Calculated properties

| crystal | system | method | remark | ΔH_298K for the reaction [eV] |
|---|---|---|---|---|
| the reaction Ru(cymene)(chd)(g) + 43 O3(g) → Ru(s) + 16 CO2(g) + 43 O2(g) + 11 H2O(g) | chd: 1,3-cyclohexadiene, cymene: p-cymene | ωB97M(2) with measured sublimation enthalpies | the same calculation in ωB97M-V missed its lab check | -171.65 |
| reaction MoHCp(CO)3(g) + 5 H2O(g) → Mo(s) + 8 CO(g) + 8 H2(g) | - | CCSD(T) with measured sublimation enthalpies | - | 6.71 |